First-principles data

LDA+U gives Ba3Zn2Sb4 [C2/m] an average volume per atom of 31 Å³ per atom.
r2SCAN gives chalcopyrite AgAlS2 [I-42d] a min. optical phonon freq. at Γ (imag. as negative) of 36.30 cm⁻¹.
PET-OMAD-S (machine-learned potential) predicts that Ti4C [I41/amd] (remark: without LO-TO splitting) has a highest phonon wavenumber at q = 0 (without LO–TO splitting) of 575 cm⁻¹.
vdW-DF3-opt1 predicts that ScMo5 [C2/m] has a density of states within about 0.2 eV of the Fermi energy of 0.684 states/eV per atom.
HSE06 predicts that ScAgPb [F-43m] has a computed band gap Eg of 0.0 eV.
Stillinger-Weber (force field) gives Cd2Zn3SSe4 [R3m] an average volume per atom of 24 Å³ per atom.
TM gives W3V [P4/mmm] an average volume per atom of 15 Å³ per atom.
PBEsol gives BaMgIn3 [I-4m2] ((001) in-plane biaxial strain of +1%, no out-of-plane cell relaxation) (remark: without LO-TO splitting) a highest phonon wavenumber at q = 0 (without LO–TO splitting) of 191 cm⁻¹.